First-principles data

Compound, Functional, Remark, Result
ML platinum diselenide/magnesium(0001) interface, r²SCAN+rVV10 with HSE06 band edges, "the sheet didn't stay whole; this method failed a lab check: a barrier's change between two contacts, against spectra", n-type Schottky barrier height 1.324 eV; p-type Schottky barrier height 0.418 eV
MAX-phase Zr2InN(0001) contact on orthorhombic cobalt sulfarsenide (010), r²SCAN+rVV10 with HSE06 band edges, this method failed a lab check: a barrier's change between two metals on one substrate, n-type Schottky barrier height 0.63 eV; p-type Schottky barrier height 1.16 eV
zinc oxide (10-10)/zirconium carbide interface, r²SCAN with HSE06 band edges, this method failed its lab check, n-type Schottky barrier height -0.04 eV; p-type Schottky barrier height 2.54 eV
antifluorite diiridium phosphide (100) contact on rhombohedral MgB9N(0001), r²SCAN+rVV10 with HSE06 band edges, this method failed a lab check: a barrier's change between two metals on one substrate, n-type Schottky barrier height 1.38 eV; p-type Schottky barrier height 0.98 eV
indium arsenide (001)/erbium monosilicide interface, r²SCAN with HSE06 band edges, this method failed a lab check: a barrier's change between two contacts on one III–V crystal; this method failed a lab check: a barrier's change between two nitrides or other such compounds on Si or Ge; 4f levels left out, n-type Schottky barrier height -0.63 eV; p-type Schottky barrier height 0.88 eV
cubic ScPt(111) contact on trigonal ThCu2P2(0001), r²SCAN+rVV10 with HSE06 band edges, this method failed a lab check: a barrier's change between two metals on one substrate, n-type Schottky barrier height -0.02 eV; p-type Schottky barrier height 0.37 eV
N-terminated diamond(111)/nickel germanide interface, r²SCAN with HSE06 band edges, this method failed its lab check, n-type Schottky barrier height 0.54 eV; p-type Schottky barrier height 4.76 eV
silver(111)/disilicon dinitride oxide (110) (sinoite type) stack, r²SCAN+rVV10 with HSE06 band edges, -, n-type Schottky barrier height 4.24 eV